amorphous InGaZnO4 of low density (5.53 g/cm³), In atom (neighbours O at 2.05, 2.13, 2.16, 2.17 and 2.31 Å; nearest metal Ga at 3.10 Å; 2.26 Å from the defect) at an O vacancy (charge +2; the missing O was bonded to 2 In and 2 Ga; nearest metals In at 2.3 Å, Ga at 2.5 Å, In at 2.6 Å, Ga at 3.0 Å and Ga at 3.3 Å) | DFT (r2SCAN) (remark: not checked against measurements; a learned potential made the glass; without the cell's charged background, about 0.2 eV higher per unit of positive charge; with the core hole its sign may differ) | initial-state In 1s binding-energy shift (relative to its element's mean in the defect-free film) 0.54 eV | initial-state In 1s binding-energy shift (relative to the same atom without the defect) 0.40 eV